Calculated properties

According to vdW-DF2, a (001)-oriented Ni2Cu13 surface (space group P-1) (13.9-Å-thick slab) has a work function of 4.50 eV.

According to hybrid DFT (HSE06), aluminum at the cobalt position (site 6 of 8) in Ru2Co4Cu (space group P3m1) (Al doping level: 12.5%) (remark: doubtful: the cell isn't fully relaxed) has a density of states within about 0.4 eV of the Fermi level of 0.381 states/eV per atom, a spin polarisation near the Fermi level of -6.54 %, a net spin moment of the cell of 13.94 μB and a largest spin moment on one atom of 2.208 μB.

At the SevenNet-0 (machine-learned potential) level, LiMnCl3 (space group R-3) shows an elastic constant C44 of 2.75 GPa, a highest zone-centre vibration of the computed cell of 231.7 cm⁻¹, a Poisson's ratio (Hill average) of 0.356, a longitudinal speed of sound in a polycrystal of 3.116 km/s, a transverse speed of sound in a polycrystal of 1.475 km/s and an elastic Debye temperature of 178.7 K.

At the hybrid DFT (HSE06) level, a neutral N vacancy (next to 3 In, 2 Sc and 1 Y) in YSc4In3N8 (space group P2/m) (32-atom cell, from the pure elements) (remark: doubtful: it includes the strain energy of another functional's geometry) shows a defect formation energy of 2.87 eV.

According to DFT (PBEsol), a (100)-oriented ZrNiSi2 surface (space group Cmcm) (9.2-Å-thick slab) has a work function of 4.37 eV.

At the PET-OMat-S (machine-learned potential) level, N substituting for S (site 3 of 5) in NbW3S5Te3 (space group P3m1) (1 in 15) (remark: doubtful: it includes the strain energy of another functional's geometry) shows a substitution energy of 1.88 eV.

According to optB88-vdW, UReB3 (space group P63/mmc) has a density of states within about 0.4 eV of the Fermi level of 0.802 states/eV per atom.

According to BEEF-vdW, Ca3Cd4 (space group Immm) has an energy of formation of -0.31 eV per atom.

According to SOGGA, tin at the antimony position in Ca2Pd3Sb (space group P6_3/mmc) (site fraction 1/6) has a density of states within about 0.4 eV of the Fermi level of 0.488 states/eV per atom.

At the optB86b-vdW level, MgBeSi2As2P2 (space group C2) (remark: doubtful: it includes the strain energy of another functional's geometry) shows an energy of mixing from MgBeSi2As4 and MgBeSi2P4 in the I-4 structure of 6.324 meV/atom.

At the DFT (r2SCAN) level, a neutral N vacancy in HfMoN (space group P3m1) (27-atom cell, from the pure elements) (remark: doubtful) shows a defect formation energy of 2.85 eV.

At the vdW-DF2 level, the (110) surface of NbCo2Cu (space group Fm-3m) (10.2 Å film) (remark: doubtful: it includes the strain energy of another functional's geometry) shows a surface energy of 1.92 J/m².